First-principles data

a-InGaZnO<sub>4</sub>, In atom (bonded to 5 O; 2.76 Å from the defect) at an O vacancy holding one H (charge -1; as H on metal; the missing O was bonded to 2 In and 1 Ga; nearest metals Ga at 2.1 Å, Ga at 2.3 Å, In at 2.6 Å, In at 2.8 Å and In at 3.5 Å) / DFT-r2SCAN (remark: such values missed their lab check, which had only other elements; a learned potential made the glass; it may ionize in a larger cell; metals trap two of the electrons, and in HSE06 such forms are almost never as stable as charge +1) / C_Q(¹¹⁵In) 303 MHz / EFG tensor asymmetry 0.54